1. MgZn2Se3 in Cc, (010) surface, ending in MgZnSe2 over Zn2Se2, from the bulk band edges: DFT-HSE06 conduction band minimum below the vacuum level 3.64 eV
2. ordered ZnTe0.5S0.5 in Cm, Cr_Zn center, 2a (0, 0, 0): DFT-HSE06 (0/+) defect level above the top of the valence band 0.01 eV, (0/+) defect level below the bottom of the conduction band 2.09 eV, (−/0) defect level above the top of the valence band 1.61 eV, (−/0) defect level below the bottom of the conduction band 0.49 eV
3. SrCa2O3 (strontium calcium oxide) in P-3m1, (21-32) slab, SrCa2O3-terminated, with SrCa2O3 beneath: DFT-r2SCAN calculated surface gap 3.07 eV
4. baddeleyite (ZrO2), Sr_Zr–Ge_Zr pair: PBE0 (remark: the host may rearrange around Ge_Zr–Sr_Zr(0)) (2−/0) defect level above the top of the valence band 1.96 eV
5. La2MgNi2 in P4/mbm, (110) surface, ending in half a plane of Mg over La: DFT-r2SCAN surface energy γ 0.99 J m⁻²
6. wurtzite BeO in P63mc, vacancy of Be next to interstitial H: DFT-r2SCAN metastable (3−/2−) defect level above the top of the valence band 5.74 eV
7. Lu4Zr3O12 (lutetium zirconium oxide) in P1, (1 -3 2) slab, O-terminated, with Lu4Zr3O11 beneath, from the bulk band edges: DFT-r2SCAN conduction band minimum below the vacuum level 1.17 eV
8. intermetallic Sc4AgAl3(0 1 1) surface in Pmmm, terminated by Ag (out of ScAg), with ScAl beneath and, on the other side, terminated by Sc (out of ScAg), with ScAl beneath: DFT-r2SCAN average surface energy of the two slab faces 1.57 J m⁻², isotropic part of the mean tensile surface stress 1.6 N/m
9. Cu2ZnGeS2.5Se1.5 in I-42m, configurationally random alloy: DFT-r2SCAN mixing energy 7.3 meV per atom, mixing enthalpy interaction parameter 0.062 eV per shared site, volumetric mass density 4.89 g/cm³, relative volume of mixing ΔV_mix/V_Vegard -0.1 %
10. MgSnF4 (magnesium tin fluoride) in C2: r2SCAN+rVV10 E_exf per unit area 31.0 meV Å⁻², energy per atom required to isolate a layer from the bulk 69 meV per atom, interlayer binding energy without relaxation of the isolated layer 44.9 meV Å⁻², monolayer ionization potential 6.80 eV
11. Ba3(BO3)P(10-10) surface in P63/mmc, terminated by 2 O, with Ba2B beneath, from the bulk band edges: DFT-r2SCAN ionisation energy 2.32 eV
12. ordered GeTe0.5Se0.5 in R3m, As_Ge center, 3a position (0, 0, 0.17), optimal growth conditions for forming this defect: r2SCAN+rVV10 with HSE06 band edges defect formation enthalpy with the Fermi energy at midgap 0.15 eV
13. Sm(SeO3)Cl in Pnma, F_O center, 4c site (0.25, 0.25, 0.81), in equilibrium with the host's decomposition products: r2SCAN with HSE06 band edges (remark: further charges may be stable) defect formation enthalpy with the Fermi energy at midgap 1.71 eV
14. sinoite (Si2N2O), C_N center: PBE0 (0/+) defect level above the top of the valence band 0.49 eV, (−/0) defect level above the top of the valence band 3.08 eV
15. Be2SnSiAs4 in I-4, v_Be center, Wyckoff 2c, x = 0, y = 0.5, z = 0.25: r2SCAN with HSE06 band edges (remark: further charges may be stable) (0/2+) defect level above the top of the valence band 0.05 eV, (0/2+) defect level below the bottom of the conduction band 1.27 eV, (2−/0) defect level above the top of the valence band 0.38 eV, (2−/0) defect level below the bottom of the conduction band 0.93 eV
16. ullmannite-type IrSbSe(1 1 0) surface, Se-terminated, with Ir2SbSe beneath: DFT-r2SCAN displacement of surface selenium atoms away from the middle of the slab -0.02 Å